Calculated properties

Formula & Space group & Case & Theory & Remark & Result \\
\hline
cubic TaRuCoZn (110) surface & F$\bar{4}$3m, cubic & 4.2 Å slab & BLYP & - & WF 4.09 eV \\
rhombohedral FeCo$_{2}$Ni & R3m, rhombohedral & - & SOGGA & - & D(E) averaged from about 0.4 eV below to about 0.4 eV above E$_{F}$ 1.126 states/eV per atom; spin polarization near E$_{F}$ -47.13 %; largest local magnetic moment (spin contribution) 2.400 Bohr magnetons \\
tetragonal MgHg$_{2}$Zn$_{2}$Te$_{5}$ & I$\bar{4}$m2, tetragonal & point defect $\mathrm{Au_{Mg}}$, on 1 of 5 sublattice sites & r²SCAN & - & ΔE$_{sub}$ 2.65 eV \\
orthorhombic In$_{4}$AlP$_{2}$As$_{3}$ & Imm2, orthorhombic & neutral point defect $\mathrm{In_{As}}$ (site 3 of 3), calculated in a cell of 30 atoms & r²SCAN & - & calculated widest DOS gap near the Fermi level E$_{F}$ 0.204 eV; calculated occupied-unoccupied gap 0.000 eV \\
SrPt4B & P6/mmm & - & r²SCAN & - & D(E) averaged from about 0.4 eV below to about 0.4 eV above E$_{F}$ 0.485 states/eV per atom \\
trigonal Ga$_{3}$AlAs$_{4}$ & P3m1, trigonal & neutral point defect $\mathrm{Al_{Ga}}$ (site 3 of 6), 48 atoms per supercell, pure elements as reference & PBEsol & - & E$_{f}$ -0.26 eV \\
trigonal Hf$_{2}$ZrSe$_{2}$Te$_{4}$ & P3m1, trigonal & point defect $\mathrm{Sb_{Se}}$ (next to 3 Zr), on 1 of 8 sublattice sites & MS-B86bl & doubtful: it includes the strain energy of another functional's geometry & ΔE$_{sub}$ 2.13 eV \\
orthorhombic Pd$_{8}$AuIn$_{2}$ (001) surface & Immm, orthorhombic & 18.0 Å slab & r²SCAN & - & WF 4.74 eV \\
Ge3As2P & C2/m & neutral Ge vacancy (next to 3 As and 1 Ge), 36-atom cell, from the pure elements & r²SCAN & doubtful: it includes the strain energy of another functional's geometry & E$_{f}$ 2.74 eV \\
hexagonal Au$_{7}$Cu$_{2}$ & P$\bar{6}$2m, hexagonal & neutral point defect $\mathrm{V_{Au}}$ (11-fold site), supercell size: 27 atoms, chemical potential limit: Au-rich & PET-OMat-S (machine-learned potential) & - & E$_{f}$ 0.34 eV \\
monoclinic RuBiO$_{4}$ (001) surface & P2$_{1}$/c, monoclinic & 3.7 Å slab & PBEsol & - & average nearest-neighbor distance ⟨d$_{NN}$⟩ 1.915 angstrom; distance between the top and bottom atomic planes of the slab 3.175 angstrom; shortest interatomic distance 1.790 angstrom \\
La2PdAgGe2 & P-6m2 & (11-20) surface, 6.6 Å film & r²SCAN+D3(BJ)+SOC & doubtful: it includes the strain energy of another functional's geometry & surface energy per unit area 1.46 J/m² \\